Simulation summary

Calculations on Ba4Ga6Al8SiGe in I-42m with r²SCAN+D3(BJ) yield an energy of mixing from Ba2Ga3Al4Ge and Ba2Ga3Al4Si in the P-4m2 structure of -0.421 meV/atom.
Calculations on substitutional La on the Sr site (14-fold site) in Ga$_{5}$InSr$_{3}$Ba$_{2}$ in P$\bar{6}$m2 (1 out of 12) with OFR2 yield a density of states within about 0.4 eV of the Fermi level of 0.575 states/eV per atom.
Calculations on ordered Y$_{2}$Ge$_{0.5}$Sn$_{0.5}$Se in I$\bar{4}$m2 with PBEsol yield a density of states within about 0.4 eV of the Fermi level of 0.247 states/eV per atom.
With r2SCAN, we obtain for a (100) slab of CrBa$_{2}$O$_{3}$F in P4/nmm (thickness t = 7.9 Å) an ionization potential of 2.28 eV.
Calculations on Pd substituting for Cu in Cu2SiS3 in Cmc21 (1 in 12) with AK13 yield a net spin moment of the cell of 0.994 μB and a largest spin moment on one atom of 0.482 μB.
Calculations on substitutional Co on the Cr site in AlCr$_{4}$W in F$\bar{4}$3m (1 out of 16) with r2SCAN yield a lattice constant a of 6.709 Å, a mean distance from the doped site to its 6 nearest neighbours of 2.391 Å and a change in volume per atom of -0.490 %.
With r2SCAN, we obtain for a (110) slab of ZnCo$_{2}$Si in P4/mmm (thickness t = 11.4 Å) a density of states within about 0.2 eV of the Fermi level of 0.646 states/eV per atom.
With MS1, we obtain for the neutral Si vacancy in InBa$_{5}$Si$_{2}$ in I4/mcm (32 atoms per supercell) a density of states within about 0.4 eV of the Fermi level of 0.755 states/eV per atom.